Computed values

LaMg3Bi3 [R-3], interstitial Mg | r2SCAN+rVV10 with HSE06 band edges (remark: further charges may be stable) | transition level above valence band (+2/+1): 0.98 eV | transition level below conduction band (+2/+1): 0.06 eV | transition level above valence band (+1/0): 1.03 eV | transition level below conduction band (+1/0): 0.01 eV
KTP-type KSnO(PO4), substitutional chlorine impurity at the oxygen site (Cl_O), 4a site (0.24, 0.54, 0.68), most favorable growth conditions for the defect | r2SCAN with HSE06 band edges | formation energy with Fermi level at valence band top (charge +1): -1.73 eV | formation energy with Fermi level at valence band top (charge -1): 6.48 eV
A-La2O3, complex formed by a substitutional zirconium impurity at the lanthanum site and a lanthanum-site vacancy (Zr_La–V_La) | HSE06 hybrid DFT (remark: the host may rearrange around Zr_La–v_La(-4); Zr_La–v_La(-4) may not be converged) | transition level above valence band (-3/-4): 5.16 eV | transition level below conduction band (-3/-4): 0.15 eV
AgAlO2 [P63/mmc], C on O's site | HSE06 hybrid DFT | transition level above valence band (+1/0): 0.71 eV | transition level below conduction band (+1/0): 2.13 eV | transition level above valence band (0/-1): 2.26 eV | transition level below conduction band (0/-1): 0.58 eV
monoclinic ZrO2, complex formed by a substitutional niobium impurity at the zirconium site and fluorine at an interstitial site (Nb_Zr–F_i) | PBE0 (remark: Nb_Zr–F_i can rearrange into a lower defect) | transition level above valence band (+1/0): 1.38 eV | transition level above valence band (0/-1): 4.34 eV | transition level above valence band (-1/-2): 4.93 eV
Li2CaGeO4 [I-42m, no. 121], germanium on the lithium site (Ge_Li) | r2SCAN with HSE06 band edges | transition level above valence band (+3/+2): 2.71 eV | transition level below conduction band (+3/+2): 3.47 eV | transition level above valence band (+2/+1): 2.72 eV | transition level below conduction band (+2/+1): 3.46 eV | transition level above valence band (+1/0): 4.95 eV | transition level below conduction band (+1/0): 1.23 eV
(001)-oriented YAuAl surface [Pnma, no. 62], Y-terminated, with Au beneath | r2SCAN meta-GGA | tensile surface stress averaged over directions: 2.2 N/m
thenardite (Na2SO4) [Fddd, no. 70], (010) surface plane, terminated by 2 O, with Na beneath | r2SCAN meta-GGA | outer atoms move out from slab middle (O): 0.01 Å
InGaZnO4 [P2/m, no. 10], complex formed by gallium on the zinc site and zinc on the gallium site (Ga_Zn–Zn_Ga), ordered alloy | HSE06 hybrid DFT | transition level above valence band (+1/0): 0.19 eV | transition level below conduction band (+1/0): 2.79 eV
(100)-oriented CoCr2Se4 surface [C2/m, no. 12], Cr-terminated, with Se beneath | r2SCAN meta-GGA | filled surface states above valence top: 0.41 eV | tensile surface stress averaged over directions: -0.3 N/m
Mg2SiSe4 [Pnma], Al on Si's site, in the growth that favours it most | r2SCAN with HSE06 band edges (remark: further charges may be stable) | formation energy with Fermi level at valence band top (charge +1): 1.19 eV | formation energy with Fermi level at valence band top (charge 0): 0.86 eV | formation energy with Fermi level at valence band top (charge -1): 1.34 eV
CaY4Bi5 [Immm], (001) surface, ending in Y over Bi | r2SCAN+rVV10 | work function: 3.98 eV
hexagonal antiperovskite Ba3SbN, barium-site vacancy (V_Ba) | HSE06 hybrid DFT | transition level above valence band (+2/+1): 0.23 eV | transition level below conduction band (+2/+1): 1.20 eV
Y0.067In0.933N [P63mc, no. 186], random mixed crystal | HSE06 hybrid DFT | calculated band gap with spin-orbit coupling: 0.95 eV
CaYCuTeSe2 [Cmcm, no. 63], substitutional zirconium impurity at the yttrium site (Zr_Y) | HSE06 hybrid DFT (remark: further charges may be stable) | transition level above valence band (+1/0): 1.02 eV | transition level below conduction band (+1/0): 0.45 eV
Lu2O2(O2) [C2/m, no. 12], hydrogen at an interstitial site (H_i), host decomposition products as atomic reservoirs | r2SCAN with HSE06 band edges | formation energy with Fermi level in mid gap: 1.55 eV
(100)-oriented Sr2P2S6 surface [P21/c, no. 14], S-terminated, with S and Sr beneath | r2SCAN meta-GGA | surface energy: 0.27 J/m2
Mg2SnGeN4 [Pmn21, no. 31], tin-site vacancy (V_Sn) | r2SCAN with HSE06 band edges (remark: further charges may be stable) | unpaired electrons (charge +4): 0.00 | unpaired electrons (charge +3): 1 | unpaired electrons (charge +2): 0.00 | unpaired electrons (charge +1): 1 | unpaired electrons (charge 0): 0.00 | unpaired electrons (charge -1): 3
Rh2As [Fm-3m] | r2SCAN meta-GGA | energy of formation: -0.53 eV/atom
4H-SnS2, substitutional gallium impurity at the tin site (Ga_Sn), under the most favorable growth conditions for the defect | r2SCAN+rVV10 with HSE06 band edges | formation energy with Fermi level in mid gap: 1.15 eV
B8 MgTe, substitutional iodine impurity at the tellurium site (I_Te) | r2SCAN+rVV10 with HSE06 band edges | transition level above valence band (+1/0): 1.50 eV | transition level below conduction band (+1/0): 0.01 eV
(01-15)-oriented delafossite CuInO2 surface, terminated by half a plane of Cu, with InO2 beneath | r2SCAN meta-GGA | surface energy: 1.12 J/m2
C11H10Cu2I2N2S [P-1, no. 2], copper-site vacancy (V_Cu), 2i site, fractional coordinates 0.43, 0.41, 0.08, in equilibrium with the competing phases the host would decompose into | r2SCAN+rVV10 with HSE06 band edges | formation energy with Fermi level in mid gap: 0.53 eV
SrGa2O4 [P21/c], (10-1) surface, ending in half a plane of Sr over 2 O, from the bulk band edges | HSE06 hybrid DFT | ionization energy: 6.08 eV